DFT results

Compound	Space group	System	expt.	Method	Remark	Calculated Eg (direct) [eV]
Li2ZrN2	P-3m1	-	-	HSE06@PBE	-	3.664
2H-SiC	P63mc	+2.25% shear strain between [0001] and [11-20]	unstrained SiC (cubic, F-43m): smallest direct gap 6.0 eV (300 K)	PBE0	-	5.824
zinc-blende AlAs	F-43m	-	smallest direct gap 3.14 eV (zincblende, 300 K, transmission)	PBE0	-	3.540
magnesium metasilicate	R-3c	-	MgSiO3 (enstatite, Pbca): band gap 8.8 eV (300 K, normal-incidence specular reflectance)	PBE+D3(BJ)	-	3.908
Ga2AlSb3	P3m1	-	-	HSE06@PBE	-	0.900
barium hexafluorotitanate	R-3m	-	-	B3LYP	-	6.842
AlB2N2P	I-4m2	+2.4% equibiaxial strain in (001)	-	PBEsol	-	1.192
SiSn	P-6m2	(0001) plane strained biaxially by +2.25%, remaining dimensions unchanged	-	HSE06	doubtful: the step to a band edge, which was taken from another method's bands, may not hold here	0.418